DFT results

IrRh2NiAl4 (R-3m), neutral Ir vacancy, 32-atom cell, from the pure elements by hybrid DFT (HSE06) (remark: doubtful: it includes the strain energy of another functional's geometry) => energy of formation 1.9 eV
AgNbSe3 (Cmcm, orthorhombic), (100) face, 3.5-Å-thick slab by hybrid DFT (HSE06) => electron affinity χ 4.9 eV
Ca8PdAu5Zn2 (Fmm2, orthorhombic) by hybrid DFT (HSE06) => electronic density of states near the Fermi level (within about 0.4 eV) 0.456 states/eV per atom
lead iron tantalate (Pb2FeTaO6) (I4/m, tetragonal) by r2SCAN+rVV10 (remark: not the ground state; doubtful) => harmonic mean of the directional hole effective masses 0.733 m0